DFT results

crystal & symmetry & system & theory & remark & result \\
\hline
α-cristobalite SiO2(101) with 4.9 single silanols per nm² & - & reaction B-O-H* + Hf(NMe2)4 → B-O-Hf(NMe2)3* + HNMe2 (next cycle's ligand exchange; following O-H* + BCl3 → O-BCl2* + HCl and then O-BCl2* + H2O → O-BCl(OH)* + HCl and then O-BCl(OH)* + H2O → O-B(OH)2* + HCl; the grafted B is bonded to one O of the surface), 1.63 nm² cell & rev-vdW-DF2//r2SCAN+rVV10 & r2SCAN+rVV10 missed its lab check on barriers; a lower path may exist & activation energy from the adsorbed state 0.50 eV; TS energy vs. separated reactants -1.20 eV; barrier for the back reaction of the adsorbed products 1.33 eV; maximum uphill energy along the full pathway through desorption, from any state to any later one 1.63 eV \\
the midpoint of the slip by 1/2[1-11] on (110) in a random bcc Mo0.917Ti0.083 alloy & - & without segregation & r²SCAN & rough & dilation normal to the fault plane 0.17 angstrom \\
hydroxylated (-111) surface of monoclinic ZrO2, with 4.5 bridging OH groups per nm² & - & reaction Ru(tmm)(CO)3 → Ru(tmm)(CO)2* + CO (Ru(tmm)(CO)3 = tricarbonyl(trimethylenemethane)ruthenium) at a full inhibitor layer of acetylacetone (enol) (bound by Hacac + OH* → C5H7O2* + H2O; 3.0 per nm²), less one molecule per cell,, A = 1.33 nm², P = 10 Pa & transition-state theory on HSE06-D3(BJ)//r2SCAN+rVV10 & not checked against measurements; a spectator ligand has slipped on or left its metal; the reference layer relaxed to a lower form; with estimated vibrations & lg(r_net / s⁻¹) per site, competing pathways excluded, T = 150 °C -17.9; lg(r_net / s⁻¹) per site, competing pathways excluded, T = 250 °C -14.6; lg(r_net / s⁻¹) per site, competing pathways excluded, T = 350 °C -12.4 \\
amorphous oxide of In and Ga in the atomic ratio 1:2 & - & O atom (bonded to 3 In and 1 Ga; 3.63 Å from the defect) at interstitial H (charge -1; as a hydroxyl; nearest metals In at 2.6 Å, In at 2.7 Å, Ga at 2.9 Å, Ga at 3.0 Å and Ga at 3.2 Å) & r²SCAN & not checked against measurements; a learned potential made the glass; metals trap two of the electrons, and in HSE06 such forms are almost never as stable as charge +1; includes a lasting rearrangement of the glass; without the cell's charged background, about 0.2 eV higher per unit of positive charge; with the core hole its sign may differ & initial-state ΔBE(O 1s) vs. the O mean in the defect-free film 0.27 eV; O 1s binding energy shift in the initial-state approximation, relative to the same atom without the defect -0.03 eV \\
cubic Au & Fm-3m, #225 & V on Au's site at the top of the slip by 1/6[11-2] on (111) & r²SCAN & not checked against measurements & E_seg at the site nearest the fault plane, negative for binding 0.105 eV; minimum segregation energy among sites near the fault, negative if attractive 0.005 eV; change in fault energy per 1% of sites, estimated for a dilute random solid solution 4.3 mJ/m² \\
F_O substitutional defect in the W(110)/m-HfO2(010)/W(110) heterostructure & - & 3-fold Hf-coordinated site in m-HfO2, 9.7 Å from the electrode's outermost plane at interface 1, 9.4×10¹³ cm⁻² & LAK & one site in one model & charge state q(E_F = E_F,electrode) 1 e; defect-induced gain in Bader electrons of the electrode 0.26; Bader charge of the F atom -0.82 e \\
a-In–Ga–Zn–O with cation ratio In:Ga:Zn = 3:1:1 & - & O atom (neighbours In at 2.08 Å (which has 6 O), In at 2.17 Å (5 O), In at 2.18 Å (4 O); 2.82 Å from the defect) at an O vacancy (charge 0; the missing O was bonded to 3 In; nearest metals In at 1.9 Å, In at 1.9 Å, In at 2.0 Å, Ga at 3.5 Å and In at 3.8 Å) & HSE06 on r2SCAN geometries & such values missed their lab check; a learned potential made the glass & ¹⁷O quadrupole coupling C_Q (eQV_zz/h) 5.47 MHz; quadrupole asymmetry parameter η 0.63 \\
a-In–Ga–Zn–O with cation ratio In:Ga:Zn = 3:2:1 & - & H atom (of a hydroxyl; nearest O at 0.998 and 1.73 Å; its O has Ga at 2.15 Å (which has 6 O), In at 2.26 Å (5 O), In at 2.40 Å (5 O)) at interstitial H (charge -1; as a hydroxyl; nearest metals Ga at 2.4 Å, Zn at 2.6 Å, In at 2.7 Å, Ga at 2.8 Å and In at 2.9 Å) & LAK on r2SCAN geometries & such values missed their lab check, which had only other elements; a learned potential made the glass; it may ionize in a larger cell; metals trap two of the electrons, and in HSE06 such forms are almost never as stable as charge +1 & ²H quadrupole coupling constant C_Q 0.197 MHz; quadrupole asymmetry parameter η 0.01 \\